formula  case  theory  remark  result
an O vacancy in amorphous InGaZnO4 of low density (5.24 g/cm³)  168-atom sample no. 2  HSE06 (relaxed in HSE06) + transition-state theory with r²SCAN prefactors  a learned potential made the glass; not checked against measurements  log10 of the defect's diffusivity in cm²/s (charge +2, at 100 °C) -22.8; log10 of the defect's diffusivity in cm²/s (charge +2, at 200 °C) -18.4; log10 of the defect's diffusivity in cm²/s (charge +2, at 300 °C) -15.6; log10 of the defect's diffusivity in cm²/s (charge +2, at 400 °C) -13.7
interstitial hydrogen in amorphous Ga2O3  180-atom sample no. 5  HSE06 (relaxed in HSE06) + transition-state theory with r²SCAN prefactors  a learned potential made the glass; the activation energy is too high, to judge by measurements  log10 of the defect's diffusivity in cm²/s (at 100 °C, Fermi level at the conduction band minimum, with trapping at charge -1) -25.4; log10 of the defect's diffusivity in cm²/s (at 200 °C, Fermi level at the conduction band minimum, with trapping at charge -1) -20.1; log10 of the defect's diffusivity in cm²/s (at 300 °C, Fermi level at the conduction band minimum, with trapping at charge -1) -16.7; log10 of the defect's diffusivity in cm²/s (at 400 °C, Fermi level at the conduction band minimum, with trapping at charge -1) -14.3
missing oxygen atom in amorphous In-Ga-Zn oxide with In, Ga and Zn in the atomic ratio 2:1:1  171-atom sample no. 2  r²SCAN + transition-state theory  a learned potential made the glass; not checked against measurements; corrected for the glass's own relaxation  log10 of the defect's diffusivity in cm²/s (charge +2, at 100 °C) -17.7; log10 of the defect's diffusivity in cm²/s (charge +2, at 200 °C) -14.4; log10 of the defect's diffusivity in cm²/s (charge +2, at 300 °C) -12.2; log10 of the defect's diffusivity in cm²/s (charge +2, at 400 °C) -10.8
O vacancy in amorphous Ga–Zn–O with a cation ratio Ga:Zn of 1:2  156-atom sample no. 7  HSE06 + transition-state theory with r²SCAN prefactors  a learned potential made the glass; not checked against measurements; corrected for the glass's own relaxation  log10 of the defect's diffusivity in cm²/s (charge +2, at 100 °C) -20.4; log10 of the defect's diffusivity in cm²/s (charge +2, at 200 °C) -16.1; log10 of the defect's diffusivity in cm²/s (charge +2, at 300 °C) -13.4; log10 of the defect's diffusivity in cm²/s (charge +2, at 400 °C) -11.5
H_i in a-Ga-Zn-O (Ga:Zn = 5:1)  174-atom sample no. 1  HISS + transition-state theory with r²SCAN prefactors  a learned potential made the glass; the activation energy is too high, to judge by measurements  log10 of the defect's diffusivity in cm²/s (charge +1, at 100 °C) -22.0; log10 of the defect's diffusivity in cm²/s (charge +1, at 200 °C) -17.6; log10 of the defect's diffusivity in cm²/s (charge +1, at 300 °C) -14.7; log10 of the defect's diffusivity in cm²/s (charge +1, at 400 °C) -12.7
H interstitial in amorphous In-Ga-Zn-O (In:Ga:Zn = 5:1:3)  168-atom sample no. 2  HSE06 + transition-state theory with r²SCAN prefactors  a learned potential made the glass; the activation energy is too high, to judge by measurements  log10 of the defect's diffusivity in cm²/s (charge +1, at 100 °C) -22.2; log10 of the defect's diffusivity in cm²/s (charge +1, at 200 °C) -17.5; log10 of the defect's diffusivity in cm²/s (charge +1, at 300 °C) -14.5; log10 of the defect's diffusivity in cm²/s (charge +1, at 400 °C) -12.4
an O vacancy in amorphous In-Ga-Zn oxide (In:Ga:Zn = 10:1:1)  mean over samples  HSE06 (relaxed in HSE06) + transition-state theory with r²SCAN prefactors  a learned potential made the glass; not checked against measurements  log10 of the defect's diffusivity in cm²/s (at 100 °C, Fermi level at the conduction band minimum, with trapping at charge 0) -19.1; log10 of the defect's diffusivity in cm²/s (at 200 °C, Fermi level at the conduction band minimum, with trapping at charge 0) -15.4; log10 of the defect's diffusivity in cm²/s (at 300 °C, Fermi level at the conduction band minimum, with trapping at charge 0) -13.1; log10 of the defect's diffusivity in cm²/s (at 400 °C, Fermi level at the conduction band minimum, with trapping at charge 0) -11.4
O vacancy in amorphous In–Zn–O with a cation ratio In:Zn of 1:3  153-atom sample no. 4  r²SCAN + transition-state theory  a learned potential made the glass; not checked against measurements  log10 of the defect's diffusivity in cm²/s (at 100 °C, Fermi level at the conduction band minimum, with trapping at charge 0) -18.9; log10 of the defect's diffusivity in cm²/s (at 200 °C, Fermi level at the conduction band minimum, with trapping at charge 0) -15.5; log10 of the defect's diffusivity in cm²/s (at 300 °C, Fermi level at the conduction band minimum, with trapping at charge 0) -13.4; log10 of the defect's diffusivity in cm²/s (at 400 °C, Fermi level at the conduction band minimum, with trapping at charge 0) -11.9
H interstitial in amorphous In-Ga-Zn-O (In:Ga:Zn = 2:3:1)  174-atom sample no. 6  r²SCAN + transition-state theory  a learned potential made the glass; the activation energy is too high, to judge by measurements  log10 of the defect's diffusivity in cm²/s (at 100 °C, Fermi level at the conduction band minimum, with trapping at charge -1) -20.4; log10 of the defect's diffusivity in cm²/s (at 200 °C, Fermi level at the conduction band minimum, with trapping at charge -1) -16.5; log10 of the defect's diffusivity in cm²/s (at 300 °C, Fermi level at the conduction band minimum, with trapping at charge -1) -14.0; log10 of the defect's diffusivity in cm²/s (at 400 °C, Fermi level at the conduction band minimum, with trapping at charge -1) -12.3
missing oxygen atom in amorphous In-Ga-Zn oxide with In, Ga and Zn in the atomic ratio 3:1:2  168-atom sample no. 4  HSE06 + transition-state theory with r²SCAN prefactors  a learned potential made the glass; not checked against measurements; corrected for the glass's own relaxation  log10 of the defect's diffusivity in cm²/s (charge +2, at 100 °C) -24.3; log10 of the defect's diffusivity in cm²/s (charge +2, at 200 °C) -19.3; log10 of the defect's diffusivity in cm²/s (charge +2, at 300 °C) -16.0; log10 of the defect's diffusivity in cm²/s (charge +2, at 400 °C) -13.7
missing oxygen atom in amorphous In-Ga-Zn oxide with In, Ga and Zn in the atomic ratio 1:3:6  154-atom sample no. 4  HSE06 + transition-state theory with r²SCAN prefactors  a learned potential made the glass; not checked against measurements; corrected for the glass's own relaxation  log10 of the defect's diffusivity in cm²/s (charge +2, at 100 °C) -16.5; log10 of the defect's diffusivity in cm²/s (charge +2, at 200 °C) -13.3; log10 of the defect's diffusivity in cm²/s (charge +2, at 300 °C) -11.2; log10 of the defect's diffusivity in cm²/s (charge +2, at 400 °C) -9.6
an O vacancy in amorphous In-Zn oxide (In:Zn = 1:5)  150-atom sample no. 1  HSE06 + transition-state theory with r²SCAN prefactors  a learned potential made the glass; not checked against measurements; corrected for the glass's own relaxation  log10 of the defect's diffusivity in cm²/s (charge +2, at 100 °C) -16.2; log10 of the defect's diffusivity in cm²/s (charge +2, at 200 °C) -13.0; log10 of the defect's diffusivity in cm²/s (charge +2, at 300 °C) -10.8; log10 of the defect's diffusivity in cm²/s (charge +2, at 400 °C) -9.2
O vacancy in amorphous In–Ga–O with a cation ratio In:Ga of 3:1  180-atom sample no. 6  r²SCAN + transition-state theory  a learned potential made the glass; not checked against measurements; corrected for the glass's own relaxation  log10 of the defect's diffusivity in cm²/s (at 300 °C, Fermi level at the conduction band minimum, with trapping at charge 0) -11.6
O vacancy in amorphous In–Ga–O with a cation ratio In:Ga of 1:2  mean over samples  r²SCAN + transition-state theory  a learned potential made the glass; not checked against measurements  log10 of the defect's diffusivity in cm²/s (at 100 °C, Fermi level at the conduction band minimum, with trapping at charge 0) -19.5; log10 of the defect's diffusivity in cm²/s (at 200 °C, Fermi level at the conduction band minimum, with trapping at charge 0) -15.6; log10 of the defect's diffusivity in cm²/s (at 300 °C, Fermi level at the conduction band minimum, with trapping at charge 0) -13.0; log10 of the defect's diffusivity in cm²/s (at 400 °C, Fermi level at the conduction band minimum, with trapping at charge 0) -11.3
O vacancy in amorphous In–Zn–O with a cation ratio In:Zn of 2:1  168-atom sample no. 8  r²SCAN + transition-state theory  a learned potential made the glass; not checked against measurements; corrected for the glass's own relaxation  log10 of the defect's diffusivity in cm²/s (charge +2, at 100 °C) -22.9; log10 of the defect's diffusivity in cm²/s (charge +2, at 200 °C) -17.8; log10 of the defect's diffusivity in cm²/s (charge +2, at 300 °C) -14.5; log10 of the defect's diffusivity in cm²/s (charge +2, at 400 °C) -12.2
missing oxygen atom in amorphous In-Ga-Zn oxide with In, Ga and Zn in the atomic ratio 1:3:2  168-atom sample no. 4  r²SCAN + transition-state theory  a learned potential made the glass; not checked against measurements; corrected for the glass's own relaxation  log10 of the defect's diffusivity in cm²/s (at 100 °C, Fermi level at the conduction band minimum, with trapping at charge 0) -19.0; log10 of the defect's diffusivity in cm²/s (at 200 °C, Fermi level at the conduction band minimum, with trapping at charge 0) -15.3; log10 of the defect's diffusivity in cm²/s (at 300 °C, Fermi level at the conduction band minimum, with trapping at charge 0) -12.8; log10 of the defect's diffusivity in cm²/s (at 400 °C, Fermi level at the conduction band minimum, with trapping at charge 0) -11.1
missing oxygen atom in amorphous In-Ga-Zn oxide with In, Ga and Zn in the atomic ratio 1:2:1  171-atom sample no. 5  r²SCAN + transition-state theory  a learned potential made the glass; not checked against measurements; corrected for the glass's own relaxation  log10 of the defect's diffusivity in cm²/s (at 100 °C, Fermi level at the conduction band minimum, with trapping at charge 0) -23.0; log10 of the defect's diffusivity in cm²/s (at 200 °C, Fermi level at the conduction band minimum, with trapping at charge 0) -18.4; log10 of the defect's diffusivity in cm²/s (at 300 °C, Fermi level at the conduction band minimum, with trapping at charge 0) -15.4; log10 of the defect's diffusivity in cm²/s (at 400 °C, Fermi level at the conduction band minimum, with trapping at charge 0) -13.3
an O vacancy in amorphous In-Ga-Zn oxide (In:Ga:Zn = 4:1:1)  174-atom sample no. 3  DD-PBE0 + transition-state theory with r²SCAN prefactors  a learned potential made the glass; not checked against measurements  log10 of the defect's diffusivity in cm²/s (at 100 °C, Fermi level at the conduction band minimum, with trapping at charge 0) -16.4; log10 of the defect's diffusivity in cm²/s (at 200 °C, Fermi level at the conduction band minimum, with trapping at charge 0) -13.3; log10 of the defect's diffusivity in cm²/s (at 300 °C, Fermi level at the conduction band minimum, with trapping at charge 0) -11.3; log10 of the defect's diffusivity in cm²/s (at 400 °C, Fermi level at the conduction band minimum, with trapping at charge 0) -10.0
an O vacancy in amorphous In-Ga-Zn oxide (In:Ga:Zn = 2:1:3)  mean over samples  HSE06 (relaxed in HSE06) + transition-state theory with r²SCAN prefactors  a learned potential made the glass; not checked against measurements  log10 of the defect's diffusivity in cm²/s (at 100 °C, Fermi level at the conduction band minimum, with trapping at charge 0) -20.0; log10 of the defect's diffusivity in cm²/s (at 200 °C, Fermi level at the conduction band minimum, with trapping at charge 0) -16.0; log10 of the defect's diffusivity in cm²/s (at 300 °C, Fermi level at the conduction band minimum, with trapping at charge 0) -13.5; log10 of the defect's diffusivity in cm²/s (at 400 °C, Fermi level at the conduction band minimum, with trapping at charge 0) -11.7
an O vacancy in amorphous In-Ga-Zn oxide (In:Ga:Zn = 1:4:1)  174-atom sample no. 3  HSE06 + transition-state theory with r²SCAN prefactors  a learned potential made the glass; not checked against measurements  log10 of the defect's diffusivity in cm²/s (charge +2, at 100 °C) -21.4; log10 of the defect's diffusivity in cm²/s (charge +2, at 200 °C) -17.1; log10 of the defect's diffusivity in cm²/s (charge +2, at 300 °C) -14.2; log10 of the defect's diffusivity in cm²/s (charge +2, at 400 °C) -12.1
H interstitial in amorphous In-Ga-Zn-O (In:Ga:Zn = 3:1:1)  168-atom sample no. 1  HSE06 (relaxed in HSE06) + transition-state theory with r²SCAN prefactors  a learned potential made the glass; the activation energy is too high, to judge by measurements  log10 of the defect's diffusivity in cm²/s (charge +1, at 100 °C) -18.1; log10 of the defect's diffusivity in cm²/s (charge +1, at 200 °C) -14.6; log10 of the defect's diffusivity in cm²/s (charge +1, at 300 °C) -12.2; log10 of the defect's diffusivity in cm²/s (charge +1, at 400 °C) -10.6
an O vacancy in amorphous In-Ga-Zn oxide (In:Ga:Zn = 2:1:2)  161-atom sample no. 5  HSE06 + transition-state theory with r²SCAN prefactors  a learned potential made the glass; not checked against measurements; corrected for the glass's own relaxation  log10 of the defect's diffusivity in cm²/s (charge +2, at 100 °C) -21.8; log10 of the defect's diffusivity in cm²/s (charge +2, at 200 °C) -17.8; log10 of the defect's diffusivity in cm²/s (charge +2, at 300 °C) -15.3; log10 of the defect's diffusivity in cm²/s (charge +2, at 400 °C) -13.5
H interstitial in amorphous In-Ga-Zn-O (In:Ga:Zn = 1:1:4)  mean over samples  DD-PBE0 + transition-state theory with r²SCAN prefactors  a learned potential made the glass; the activation energy is too high, to judge by measurements  log10 of the defect's diffusivity in cm²/s (at 100 °C, Fermi level at the conduction band minimum, with trapping at charge -1) -19.0; log10 of the defect's diffusivity in cm²/s (at 200 °C, Fermi level at the conduction band minimum, with trapping at charge -1) -15.1; log10 of the defect's diffusivity in cm²/s (at 300 °C, Fermi level at the conduction band minimum, with trapping at charge -1) -12.7; log10 of the defect's diffusivity in cm²/s (at 400 °C, Fermi level at the conduction band minimum, with trapping at charge -1) -10.9
H_i in a-Ga-Zn-O (Ga:Zn = 1:1)  162-atom sample no. 4  HSE06 (relaxed in HSE06) + transition-state theory with r²SCAN prefactors  a learned potential made the glass; the activation energy is too high, to judge by measurements  log10 of the defect's diffusivity in cm²/s (at 100 °C, Fermi level at the conduction band minimum, with trapping at charge -1) -17.7; log10 of the defect's diffusivity in cm²/s (at 200 °C, Fermi level at the conduction band minimum, with trapping at charge -1) -14.3; log10 of the defect's diffusivity in cm²/s (at 300 °C, Fermi level at the conduction band minimum, with trapping at charge -1) -12.0; log10 of the defect's diffusivity in cm²/s (at 400 °C, Fermi level at the conduction band minimum, with trapping at charge -1) -10.5
missing oxygen atom in amorphous In-Ga-Zn oxide with In, Ga and Zn in the atomic ratio 1:1:2  162-atom sample no. 8  r²SCAN + transition-state theory  a learned potential made the glass; not checked against measurements; corrected for the glass's own relaxation  log10 of the defect's diffusivity in cm²/s (charge +2, at 100 °C) -15.0; log10 of the defect's diffusivity in cm²/s (charge +2, at 200 °C) -12.3; log10 of the defect's diffusivity in cm²/s (charge +2, at 300 °C) -10.5; log10 of the defect's diffusivity in cm²/s (charge +2, at 400 °C) -9.3
O vacancy in amorphous In–Ga–O with a cation ratio In:Ga of 2:1  180-atom sample no. 8  HISS + transition-state theory with r²SCAN prefactors  a learned potential made the glass; not checked against measurements; the highest saddle's energy is only estimated  log10 of the defect's diffusivity in cm²/s (charge +2, at 100 °C) -21.7; log10 of the defect's diffusivity in cm²/s (charge +2, at 200 °C) -17.3; log10 of the defect's diffusivity in cm²/s (charge +2, at 300 °C) -14.4; log10 of the defect's diffusivity in cm²/s (charge +2, at 400 °C) -12.4
interstitial H in amorphous In2O3  180-atom sample no. 7  r²SCAN + transition-state theory  a learned potential made the glass; the activation energy is too high, to judge by measurements  log10 of the defect's diffusivity in cm²/s (charge +1, at 100 °C) -21.4; log10 of the defect's diffusivity in cm²/s (charge +1, at 200 °C) -17.1; log10 of the defect's diffusivity in cm²/s (charge +1, at 300 °C) -14.3; log10 of the defect's diffusivity in cm²/s (charge +1, at 400 °C) -12.3
an O vacancy in amorphous In-Zn oxide (In:Zn = 5:1)  174-atom sample no. 2  HISS + transition-state theory with r²SCAN prefactors  a learned potential made the glass; not checked against measurements  log10 of the defect's diffusivity in cm²/s (at 100 °C, Fermi level at the conduction band minimum, with trapping at charge 0) -14.3; log10 of the defect's diffusivity in cm²/s (at 200 °C, Fermi level at the conduction band minimum, with trapping at charge 0) -11.8; log10 of the defect's diffusivity in cm²/s (at 300 °C, Fermi level at the conduction band minimum, with trapping at charge 0) -10.1; log10 of the defect's diffusivity in cm²/s (at 400 °C, Fermi level at the conduction band minimum, with trapping at charge 0) -9.0
O vacancy in amorphous In–Ga–O with a cation ratio In:Ga of 1:1  180-atom sample no. 4  HSE06 + transition-state theory with r²SCAN prefactors  a learned potential made the glass; not checked against measurements; corrected for the glass's own relaxation  log10 of the defect's diffusivity in cm²/s (charge +2, at 100 °C) -22.3; log10 of the defect's diffusivity in cm²/s (charge +2, at 200 °C) -17.8; log10 of the defect's diffusivity in cm²/s (charge +2, at 300 °C) -14.9; log10 of the defect's diffusivity in cm²/s (charge +2, at 400 °C) -12.9
H_i in a-Ga-Zn-O (Ga:Zn = 1:5)  150-atom sample no. 2  DD-PBE0 + transition-state theory with r²SCAN prefactors  a learned potential made the glass; the activation energy is too high, to judge by measurements  log10 of the defect's diffusivity in cm²/s (at 100 °C, Fermi level at the conduction band minimum, with trapping at charge -1) -23.0; log10 of the defect's diffusivity in cm²/s (at 200 °C, Fermi level at the conduction band minimum, with trapping at charge -1) -18.3; log10 of the defect's diffusivity in cm²/s (at 300 °C, Fermi level at the conduction band minimum, with trapping at charge -1) -15.3; log10 of the defect's diffusivity in cm²/s (at 400 °C, Fermi level at the conduction band minimum, with trapping at charge -1) -13.2
an O vacancy in amorphous In-Zn oxide (In:Zn = 1:1)  162-atom sample no. 7  DD-PBE0 + transition-state theory with r²SCAN prefactors  a learned potential made the glass; not checked against measurements; corrected for the glass's own relaxation  log10 of the defect's diffusivity in cm²/s (charge +2, at 100 °C) -20.4; log10 of the defect's diffusivity in cm²/s (charge +2, at 200 °C) -16.3; log10 of the defect's diffusivity in cm²/s (charge +2, at 300 °C) -13.7; log10 of the defect's diffusivity in cm²/s (charge +2, at 400 °C) -11.9
H interstitial in amorphous In-Ga-Zn-O (In:Ga:Zn = 5:1:6)  162-atom sample no. 4  r²SCAN + transition-state theory  a learned potential made the glass; the activation energy is too high, to judge by measurements  log10 of the defect's diffusivity in cm²/s (charge +1, at 100 °C) -14.3; log10 of the defect's diffusivity in cm²/s (charge +1, at 200 °C) -11.6; log10 of the defect's diffusivity in cm²/s (charge +1, at 300 °C) -9.8; log10 of the defect's diffusivity in cm²/s (charge +1, at 400 °C) -8.6